tetragonal Re2Si [I4/mmm, No. 139]
functional: GGA-PBE
lowest optical phonon at the zone centre (negative if imaginary): 157.8 cm⁻¹

tetragonal Mg4CGe [P4/mmm, No. 123]
functional: SevenNet-l3i5 (machine-learned potential)
energy of formation: 0.09 eV/atom

CaZn3S4 [P3m1]
functional: GGA-PBE
computed smallest direct gap: 2.066 eV

rhombohedral LuLiCs2Cl6 [R-3m, No. 166], uniaxial strain ε = +1.2% along [11-20]
functional: HSE06@PBE
computed band gap: 6.81 eV

chalcopyrite GaCuSe2, (001) biaxial strain, ε∥ = +3%, ε⊥ = 0
functional: GGA-PBE
energy relative to the unstrained cell: 15.53 meV/atom
mean in-plane stress, positive in tension: 3.458 GPa

orthorhombic MoW [Cmmm, No. 65]
functional: PET-OMat-S (machine-learned potential)
lowest optical phonon at the zone centre (negative if imaginary): 136.4 cm⁻¹

SiGeO4 [P63mc]
functional: GGA-PBE
computed smallest direct gap: 4.000 eV

tetragonal Cr2WNbN2 [P4mm, No. 99]
functional: GGA-PBE
volume: 11.0 Å³/atom

rhombohedral PtTe [R-3m, No. 166]
functional: GGA-PBE
density of states within about 0.2 eV of the Fermi level: 0.484 states/eV per atom
mean Fermi velocity: 7.754 10⁵ m/s

trigonal MoSeTe [P3m1, No. 156], shear strain of +1.5% between the [11-20] and [0001] directions
functional: rev-vdW-DF2
computed band gap: 0.15 eV

Pb5Ge2Si5 [P3m1], at 4 GPa
functional: LDA
volume: 24.4 Å³/atom

Si2GeO6 [C222], +2.4% uniaxial strain along [100]
functional: rigid-ion Morse (force field)
volume: 15.0 Å³/atom